First-principles data

AgIn2 (space group I4/mmm) (at 0.5 GPa) was studied in r²SCAN, where its density of states within about 0.2 eV of the Fermi level equals 0.407 states/eV per atom and its mean Fermi velocity equals 12.04 10⁵ m/s.
PbSO3 (space group P21/m) (+1% uniaxial strain along [001]) was studied in GGA-PBEsol, where its longest distance from S to its first shell of neighbours equals 1.544 Å and its mean transverse strain equals -0.219 %.
Co3Fe (space group C2/m) was studied in GGA-PBEsol, where its shortest distance from Co to its first shell of neighbours equals 2.434 Å and its longest distance from Co to its first shell of neighbours equals 2.494 Å.
KScTi2O6 (space group Amm2) (at 10 GPa) was studied in GGA-PBE, where its volume equals 11.3 Å³/atom.